First-principles data

crystal & symmetry & system & theory & remark & result \\
\hline
YGaF6 & Fm-3m & - & r²SCAN+D3(BJ)-ATM & doubtful & reciprocal of the direction-averaged inverse hole effective mass 3.872 mₑ \\
Hf₂GeSb & R3m, no. 160 & Ga-on-Sb substitution, 1 of 13 replaced & r²SCAN+SOC & doubtful: it includes the strain energy of another functional's geometry & substitutional energy 1.6 eV \\
Co2Si3 & - & (0001) film, about 9 Å thick, with Ge for the outermost Si & TM & - & workfunction 4.8 eV \\
ScZrCoGe₂ & C2/m, no. 12 & neutral Zr interstitial, 30-atom host supercell, chemical potentials taken from the elemental phases & GGA-PBEsol & - & formation enthalpy 3.8 eV \\